First-principles data

[transition-state theory on r²SCAN+rVV10] amorphous HfO2 with 6.7 OH per nm², reaction O-H* + Hf(MeCp)2Me2 → O-Hf(MeCp)Me2* + MeCpH (Hf(MeCp)2Me2 = dimethylbis(methylcyclopentadienyl)hafnium) at a full inhibitor layer of acetylacetone (enol) (bound by Hacac + OH* → C5H7O2* + H2O; 3.3 per nm²), 1.19 nm² cell, gas at 10 Pa (remark: not checked against measurements; from a constrained structure, not a true saddle; one patch of a glass that a learned potential made; the final products' energy is unknown; with estimated vibrations): log10(net TOF / s⁻¹) at 150 °C, without competing reactions = -51.9, log10(net TOF / s⁻¹) at 250 °C, without competing reactions = -42.5, log10(net TOF / s⁻¹) at 350 °C, without competing reactions = -36.1